Computed values

Ge(100)-(2×1), with one H on each dimer atom, band of the torsion of CH3 bonded to N (mixed with the skeletal bend at Hf bonded to Ge and three N; 3 modes per cell) at the reacting site after the step Ge-H* + Hf(NMe2)4 → Ge-Hf(NMe2)3* + HNMe2, 1.3 nm² cell / r²SCAN+rVV10 (remark: the product may have lower forms) / harmonic wavenumber of the band's lowest mode: 314 cm-1 / harmonic wavenumber of the band's highest mode: 338 cm-1
(101)-oriented α-cristobalite SiO2 with 2.4 O–TMS and 2.4 OH surface groups per 100 Å², band of the bend of OH bonded to Si (mixed with the rock of CH3 bonded to Si; Si-O stretch of OH bonded to Si; 2 modes per cell), 1.6 nm² supercell / r²SCAN+rVV10 (remark: such values missed their lab check in r2SCAN+rVV10; one of several forms of this termination; less sure, as it couples to atoms that were held) / harmonic wavenumber of the band's lowest mode: 842 cm-1 / harmonic wavenumber of the band's highest mode: 848 cm-1
α-Al2O3(0001) surface without adsorbates, band of the umbrella of CH3 bonded to N (2 modes per cell) at the reacting site after the step SiMe3(NMe2) → SiMe3* + NMe2*, 1.4 nm² supercell / r²SCAN+rVV10 (remark: such values missed their lab check in r2SCAN+rVV10; the product may have lower forms) / harmonic wavenumber of the band's lowest mode: 1424 cm-1 / harmonic wavenumber of the band's highest mode: 1455 cm-1
Si(100)-(2×1), with one H on each dimer atom, band of the bend of SiH bonded to three Si (8 modes per cell) at the reacting site before the step Si-H* + SiCl4 → Si-SiCl3* + HCl, 1.2 nm² cell / r²SCAN+rVV10 / harmonic wavenumber of the band's lowest mode: 609 cm-1 / harmonic wavenumber of the band's highest mode: 626 cm-1
Si0.5Ge0.5(100)-(2×1):H (one H bonded to each dimer atom), band of the umbrella of CH3 bonded to Si (3 modes per cell) at the reacting site after the step Si-H* + SiMe3(NMe2) → Si-SiMe3* + HNMe2, 1.2 nm² supercell / r²SCAN+rVV10 (remark: one random arrangement of the alloy; the product may have lower forms) / harmonic wavenumber of the band's lowest mode: 1255 cm-1 / harmonic wavenumber of the band's highest mode: 1267 cm-1 / harmonic wavenumber (as seen by a field normal to the surface): 1262 cm-1 / harmonic wavenumber (as seen by a field parallel to the surface): 1256 cm-1
AlN(10-10) surface with each top-layer Al capped by one NH2 and each top-layer N by one H, band of the symmetric N-H stretch of weakly hydrogen-bonded NH2 bonded to Al (3 modes per cell) at the reacting site before the step N-H* + Hf(NEtMe)4 → N-Hf(NEtMe)3* + HNEtMe, 0.9 nm² supercell / r²SCAN+rVV10 / harmonic wavenumber of the band's lowest mode: 3446 cm-1 / harmonic wavenumber of the band's highest mode: 3457 cm-1
amorphous Ta2O5 with 4.7 OH per nm², band of the Ta-O stretch of OH bonded to Ta (the higher in wavenumber of 2 such; 3 modes per cell), 1.3 nm² cell / r²SCAN+rVV10 (remark: such values missed their lab check in r2SCAN+rVV10; one small patch, and a learned potential made the glass) / harmonic wavenumber of the band's lowest mode: 669 cm-1 / harmonic wavenumber of the band's highest mode: 728 cm-1 / harmonic wavenumber (as seen by a field normal to the surface): 708 cm-1 / harmonic wavenumber (as seen by a field parallel to the surface): 689 cm-1
hydroxylated rutile SnO2(110), with 4.7 terminal OH and 4.7 bridging OH per nm², band of the Sn-O stretch of OH bonded to Sn (mixed with the torsion of OH bonded to Sn; 6 modes per cell), 1.3 nm² supercell / r²SCAN+rVV10 (remark: such values missed their lab check in r2SCAN+rVV10) / harmonic wavenumber of the band's lowest mode: 526 cm-1 / harmonic wavenumber of the band's highest mode: 544 cm-1